According to DFT (r2SCAN), a nearest-neighbor Ga_i–Ca_Ga pair in GaN (q = +2) (remark: such values missed their lab check) has a N 1s core-electron binding energy shift ΔCEBE referenced to defect-free bulk (initial-state model, mean of 2 atoms at a distance of 1.8 Å from the defect centre) of 1.14 eV, a N 1s initial-state CLS (binding-energy scale, perfect-crystal reference) of one atom at a distance of 2.4 Å from the defect centre of -0.19 eV, a N 1s initial-state CLS (binding-energy scale, perfect-crystal reference) of one atom at a distance of 2.5 Å from the defect centre of 0.90 eV, a N 1s initial-state CLS (binding-energy scale, perfect-crystal reference) of one atom at a distance of 3.1 Å from the defect centre of 1.37 eV, a N 1s initial-state CLS (binding-energy scale, perfect-crystal reference) of one atom at a distance of 3.3 Å from the defect centre of 1.08 eV and a N 1s core-electron binding energy shift ΔCEBE referenced to defect-free bulk (initial-state model, mean of 2 atoms at a distance of 3.4 Å from the defect centre) of 1.04 eV.
According to DFT (r2SCAN), a nearest-neighbor Be_B–Al_B pair in h-BN (expt. lattice, Q = -1) (remark: such values missed their lab check) has a nitrogen 1s initial-state core-level shift (CLS) in binding energy with respect to the pristine crystal, for the one atom with the lower value among 2 inequivalent types 2.8 Å from the center of the defect of -0.95 eV, an initial-state chemical shift of the nitrogen 1s binding energy, referenced to the perfect lattice, for the atom with the higher value of 2 distinct kinds lying 2.8 Å from the centre of the defect of -0.68 eV and a N 1s initial-state CLS (binding-energy scale, perfect-crystal reference) of one atom at a distance of 3.2 Å from the defect centre of -1.08 eV.
At the DFT (r2SCAN) level, Ca on Al's site next to a vacancy of N in wurtzite AlN [P63mc] (charge -2) (remark: such values missed their lab check) shows an initial-state chemical shift of the nitrogen 1s binding energy, referenced to the perfect host, for the atom with the 3rd highest value among 3 distinct kinds located 2.7 Å from the centre of the defect of -1.84 eV, an initial-state N 1s core-level shift (ΔBE) from pristine bulk for one atom in the shell 2.7 Å from the defect center, ranked 2nd of the shell's 3 site classes by decreasing value of -1.78 eV, a N 1s binding energy shift from the defect-free crystal in the initial-state approximation, for one atom 2.7 Å from the defect centre (highest value of 3 site types at this distance) of -1.66 eV, a N 1s initial-state CLS (binding-energy scale, perfect-crystal reference) of one atom at a distance of 2.9 Å from the defect centre of -0.76 eV, a N 1s initial-state CLS (binding-energy scale, perfect-crystal reference) of one atom at a distance of 3.1 Å from the defect centre of -0.54 eV and a N 1s initial-state CLS (binding-energy scale, perfect-crystal reference) of one atom at a distance of 3.2 Å from the defect centre of -0.80 eV.